According to r²SCAN, Ca on Nb's site in Nb2N (P-31m) (remark: not checked against measurements) has a Ca impurity formation energy, referenced to bulk Ca and bulk Nb of 1.55 eV.
According to G0W0@ωB97X-D3(BJ)//ωB97X-D3(BJ), gaseous Ta(NtBu)(NH2)3 (name: triamido(tert-butylimido)tantalum) (remark: not checked against measurements) has a negative of the energy of occupied level 1 relative to vacuum, counted from the highest, degenerate levels grouped of 8.7 eV, a negative of the energy of occupied level 2 relative to vacuum, counted from the highest, degenerate levels grouped of 8.9 eV, a negative of the energy of occupied level 3 relative to vacuum, counted from the highest, degenerate levels grouped of 10.0 eV, a negative of the energy of occupied level 4 relative to vacuum, counted from the highest, degenerate levels grouped of 11.8 eV, a negative of the energy of occupied level 5 relative to vacuum, counted from the highest, degenerate levels grouped of 12.0 eV and a negative of the energy of occupied level 6 relative to vacuum, counted from the highest, degenerate levels grouped of 12.8 eV.
At the HSE06 ΔSCF on r2SCAN+rVV10 geometries level, a Ga atom (bonded to 3 C, and to N of the surface) of intact adsorbed GaMe3 on β-Si3N4(10-10) with 4.5 NH2 and 4.5 NH per nm² (coverage 0.76 per nm²) (remark: not checked against measurements) shows a ΔBE(Ga 2p3/2) relative to Ga bonded to 3 C in GaMe3(g) of -2.75 eV.
At the LAK with a full core hole on r2SCAN geometries level, an O atom (neighbours Ga at 1.86 Å (which has 4 O), Zn at 1.91 Å (4 O), In at 2.11 Å (5 O)) in amorphous InGaZnO_x (In/Ga/Zn molar ratio 2/3/1) (defect-free, quenched sample 7, 1 eV broadening, energy scale calibrated to ZnO's measured peak) (remark: such values missed their lab check; a learned potential made the glass) shows an oxygen K-edge photoabsorption onset (defined by σ reaching 0.25 Mb) of 532.17 eV, an O K-edge absorption centroid position in the 528–548 eV window of 538.64 eV, a location of the 1st of 3 maxima in the O K-edge absorption cross-section of 534.4 eV, an O K-edge absorption peak energy (2nd of 3 peaks) of 536.9 eV and a photon energy at the 3rd of 3 O K-edge absorption maxima of 546.6 eV.
At the rev-vdW-DF2 level, an ordered monolayer of the alkyne C8H6 (R-C≡CH → RCC* + ½ H2, R = phenyl) on bare Cu(100) surface (3.94 molecules per nm², 2 per cell) shows an average number of molecule–surface bonds of 6 per molecule and an average C–Cu bond length (molecule–surface) of 2.13 Å.
According to DD-RSH-CAM, the Mn interstitial (Mn_i) in tetragonal PbTiO3 (remark: a lower state may be missing; this method missed its lab check on levels) has a ZPL position for hole capture by a center of charge +2 of 2.60 eV, a relaxation energy E_rel (hole capture, initial charge +2) of 0.62 eV, an avg. phonon energy (h⁺ capture at q = +2) of 49 meV, a lower bound on the electron–phonon coupling strength (Huang–Rhys S) for hole capture at defect charge +2 of 12.6, a crossing-point barrier for nonradiative multiphonon hole capture by the center in charge state +2 of 1.58 eV and a free-to-bound emission peak (radiative hole capture, initial q = +2) of 1.98 eV.
At the HSE06 on r2SCAN+rVV10 geometries level, aluminum-doped tetragonal Hf0.25Zr0.75O2 (space group P42/nmc) with Al on 12.5% of its cation sites and compensating vacancies on 3.12% of its O sites (stress-free, one quasi-random Zr21Hf7Al4O62 cell) (remark: not checked against measurements; the tetragonal cell is distorted, and is tetragonal only on average) shows a computed VBM–CBM gap (counting any defect levels) of 5.4 eV.
At the ωB97M-V/SMD//B3LYP-D4 level, the second intermediate in the aqueous oxidation of the Ge-Si bond of Ge(SiH3)2(OH)-SiH3 (a cluster model of SiGe) by H2O2 with HCl (3 further explicit waters, etchant at 1 mol/L, its parts already together, multistep oxidation; at this point: with the bond broken and nothing in its place) shows an IAO net charge q(Ge) of the central atom of -0.08 e and a q_IAO(leaving Si) of 1.01 e.
According to PBE0-D3(BJ)/SMD//B3LYP-D4, the aqueous cleavage of the Hf-O bond of Hf(OH)3-OAl(OH)2(H2O) (a cluster model of doped or mixed HfO2) by F⁻ (3 further explicit waters, etchant at 1 mol/L, a path on which the metal first binds the new group) (remark: this method missed its lab check; the change with temperature is unreliable; the metal has fewer neighbors than in many solids, so may react far more easily than its film; the metal may hold too few waters; ωB97M-V's barriers on metals are below measured ones; forms with a further bridge, which can be much lower, were left out) has a lg(k/s⁻¹) per bond from Eyring theory at 80 °C and c(etchant) = 1 mol/L of 4.7.
At the rev-vdW-DF2 level, the reaction Si2H6* → 2 SiH3* on Ru/Si-terminated CsCl-type RuSi(110) precovered with 2.1 tmm per nm² (0.97 nm² cell, tmm: trimethylenemethane) (remark: this method missed its lab check on clean surfaces' barriers) shows an E_a,rev (from separately adsorbed products) of 1.28 eV, a transition-state level on the energy profile, with the gas-phase reactant as zero of -1.80 eV and a change in apparent activation energy relative to the clean surface, both measured from the gas phase of 0.10 eV.
At the HSE level, As on the N site neighboring Mg on the Ga site (As_N–Mg_Ga) in wurtzite GaN (P63mc) (charge 0, spin 1/2, about C3v symmetry) shows a N↑ − N↓ summed over all As atoms of 0.53 electrons, a N↑ − N↓ summed over all Ga atoms of 0.06 electrons, a N↑ − N↓ summed over all Mg atoms of 0.06 electrons and a N↑ − N↓ summed over all N atoms of 0.36 electrons.
At the dielectric-dependent range-separated hybrid r2SCAN level, As_Ga defect in a free-standing GaS monolayer (remark: such values missed their lab check) shows a (+/2+) defect level above the top of the valence band of 0.74 eV, a (+/2+) defect level below the bottom of the conduction band of 3.56 eV, a position of the +2/+1 defect transition level relative to E_vac of -6.60 eV, a (0/+) defect level above the top of the valence band of 1.35 eV, a (0/+) defect level below the bottom of the conduction band of 2.94 eV and a position of the +1/0 defect transition level relative to E_vac of -5.99 eV.
At the HSE06 on r2SCAN geometries level, a Zn atom (bonded to 5 O; 2.79 Å from the defect) at an O vacancy (charge +2; the missing O was bonded to 1 In, 1 Ga and 2 Zn; nearest metals Ga at 2.1 Å, Zn at 2.4 Å, In at 2.6 Å, Zn at 2.8 Å and In at 3.1 Å) in amorphous InGaZnO_x (In/Ga/Zn molar ratio 2/1/2) (remark: such values missed their lab check; a learned potential made the glass; includes a lasting rearrangement of the glass) shows a ⁶⁷Zn NQCC (C_Q) of 26.1 MHz.
According to r2SCAN molecular dynamics, the recoil ejection of F from the surface of F-modified MgO(100) (O → 2 F, 0.7 per nm²), initially bare (kick along the outward normal to the F atom, which has 2 F-Mg bonds to the surface and is outermost, 1.41 nm² cell at 0 K, one trajectory after a recoil of 7.186 eV) has an out-of-plane kinetic energy of the fluorine atom at 6.42 fs of 6.46 eV, an out-of-plane kinetic energy of the fluorine atom at 13.35 fs of 5.32 eV, an out-of-plane kinetic energy of the fluorine atom at 19.68 fs of 4.52 eV, an out-of-plane kinetic energy of the fluorine atom at 27.95 fs of 3.82 eV and an out-of-plane kinetic energy of the fluorine atom at 35.35 fs of 3.41 eV.
According to ωB97M-V/C-PCM//B3LYP-D4, Si-C oxidation in SiF3-CH2SiH3 (SiC or SiCO cluster model) by H2O2 with F⁻, aqueous (3 further explicit waters, etchant at 1 mol/L, its parts already together, multistep oxidation) (remark: this method missed its lab check) has a relative Gibbs energy of the pre-reactive complex (25 °C, separated reactants as zero) of 30.0 kJ/mol, a free energy of intermediate 1 (adduct) at 25 °C with respect to the separated reactants of -19.6 kJ/mol, a G(INT2, adduct) − G(separated reactants) at 25 °C of 52.3 kJ/mol and a free energy of the product complex with respect to the isolated reactants at 25 °C of -328.5 kJ/mol.
At the r²SCAN level, cleavage along the (10-11) plane of Mg (P63/mmc) (remark: this method missed its lab check; leaves out plastic flow and lattice trapping) shows a mode I critical stress intensity factor from the Griffith criterion, minimized over crack-front directions of 0.292 MPa m^0.5 and a maximum Griffith mode-I fracture toughness over crack-front directions of 0.302 MPa m^0.5.
According to HSE06-D3//r2SCAN+rVV10, EtOH adsorbed on hydroxylated monoclinic ZrO2(001), with 7.5 bridging OH per nm² (coverage 0.93 per nm², intact) (remark: not checked against measurements) has an adsorption energy (negative if bound) of -1.07 eV.
At the DD-PBE0 on HSE06 geometries level, S on the C site (S_C) in 4H-SiC (P63mc) (4H polytype, charge +1, spin 1/2, on the hexagonal site of C, about Cs symmetry, nucleus: Si with 4 C at 1.87 to 1.89 Å, 3.12 Å from the atom with the most spin, mean of 2 alike) shows a spin density integrated over the atom's Voronoi cell of 0.015 electrons.
At the HSE06 ΔSCF on r2SCAN+rVV10 geometries level, a C atom (in CH3O; bonded to 3 H and O) of the adsorbed product of the step MeOH → OMe* + H* (MeOH dissociates at a bond to H) on pristine (10-10)-oriented slab of wurtzite-phase ZnO (coverage 0.75 per nm²) (remark: the product may have lower forms) shows an E_B(C 1s) (adsorbate-free surface E_vac = 0, calibrated to one experimental line) of 290.91 eV.
At the rev-vdW-DF2 on r2SCAN+rVV10 geometries level, the reaction C=C + HBr → C(Br)-CH of one molecule with one C=C bond in hydrogenated a-C containing 36 atom % H (C96H54 supercell) (at one 1.37 Å bond picked for a low product, with the attacked C bonded to 1 H and 2 C, and the double bond's other C to 3 C at angles of 108° and 127° to the bond) (remark: barely checked against measurements; the glass is a bond-switching model; probably about 0.2 eV too low, to judge by coupled cluster on molecules; the highest of 2 saddles) shows an energy of the activated complex relative to the free gas and the bare glass of 1.21 eV.
According to optB86b-vdW on r2SCAN geometries, In on the Ta site (In_Ta) in Ta4N5 (tantalum nitride) (I4/m) (rich limits set by the pure elements or spontaneous vacancies, ignoring other compounds) (remark: not checked against measurements) has a solution energy of In under Ta-rich conditions, relative to bulk In of 4.78 eV and a solution energy of In under N-rich conditions, relative to bulk In of 2.22 eV.
According to r2SCAN+rVV10, the removal of one surface atom as Si(g) on Si(111), with one OH on each top Si atom (1.15 nm² cell) (remark: not checked against measurements; an upper bound) has an energy required for removal at the least strongly held site found, any ligands being taken from the surface of 7.10 eV.
At the ωB97M-V/SMD//B3LYP-D4 level, the third intermediate in the aqueous cleavage of the Ge-N bond of GeF3-NH2 (a cluster model of the oxidised surface of a nitride of Ge) by water (3 further explicit waters, in pure water, associative path; at this point: adduct) shows a Wiberg bond index of the Ge–N bond to the leaving group of 0.58, an IAO net charge q(Ge) of the central atom of 1.85 e, a q_IAO(leaving N) of -0.76 e and a Wiberg bond order (WBO) of the new germanium–oxygen bond of 0.83.
At the r2SCAN+rVV10 level, potassium-doped HfO2 in the polar Pca2_1 phase, K on 6.25% of cation sites with compensating V_O on 4.69% of O sites (stress-free, one quasi-random Hf30K2O61 cell, single domain, axis 1 the long one and 3 along the polarization as counted from fluorite) (remark: not checked against measurements; the polar phase is strongly distorted) shows a piezoelectric modulus e33 of -1.04 C/m², a piezoelectric modulus e31 of -0.79 C/m², a piezoelectric modulus e32 of -1.17 C/m², a piezoelectric modulus e15 of -0.03 C/m² and a piezoelectric modulus e24 of 0.47 C/m².